Simulation summary

amorphous In-Ga-Zn oxide (In:Ga:Zn = 2:3:1), O atom (neighbours Ga at 1.83 Å (which has 5 O), Zn at 2.09 Å (5 O), In at 2.10 Å (6 O)), defect-free, quenched sample 5, 1 eV broadening, energy scale calibrated to ZnO's measured peak
functional: r2SCAN with half a core hole
remark: not checked against measurements; a learned potential made the glass
peak cross-section of the O K-edge absorption (1st of 3 peaks): 1.12 Mb
peak cross-section of the O K-edge absorption (2nd of 3 peaks): 0.71 Mb
peak cross-section of the O K-edge absorption (3rd of 3 peaks): 0.71 Mb

amorphous InGaO_x (In/Ga = 1/5), O atom (neighbours Ga at 1.89 Å (which has 4 O), Ga at 1.93 Å (5 O), In at 2.25 Å (6 O), Ga at 2.26 Å (5 O)), defect-free, melt-quenched sample 6, broadened by 1 eV, energy scale aligned to the experimental peak of ZnO
functional: LAK with a full core hole on r2SCAN geometries
remark: not checked against measurements; a learned potential made the glass
peak cross-section of the O K-edge absorption (1st of 3 peaks): 1.31 Mb
peak cross-section of the O K-edge absorption (2nd of 3 peaks): 0.71 Mb
peak cross-section of the O K-edge absorption (3rd of 3 peaks): 0.72 Mb

amorphous InGaZnO_x (In/Ga/Zn molar ratio 1/2/1), O atom (neighbours Ga at 1.92 Å (which has 5 O), Zn at 1.96 Å (4 O), Zn at 2.08 Å (4 O), In at 2.11 Å (6 O)), defect-free melt-quenched model 8, after rearrangement to a lower-energy configuration, 1 eV broadening, energies calibrated against the measured peak of ZnO
functional: r2SCAN with half a core hole
remark: not checked against measurements; a learned potential made the glass
peak cross-section of the O K-edge absorption (1st of 3 peaks): 1.18 Mb
peak cross-section of the O K-edge absorption (2nd of 3 peaks): 0.94 Mb
peak cross-section of the O K-edge absorption (3rd of 3 peaks): 0.46 Mb

InGaZnO4 quenched into the amorphous state at 270 K ps⁻¹, O atom (neighbours Ga at 1.79 Å (which has 4 O), Zn at 1.95 Å (5 O), Zn at 1.96 Å (4 O)), defect-free, melt-quenched sample 7, broadened by 1 eV, energy scale aligned to the experimental peak of ZnO
functional: r2SCAN with half a core hole
remark: not checked against measurements; a learned potential made the glass
peak cross-section of the O K-edge absorption (the only peak): 1.27 Mb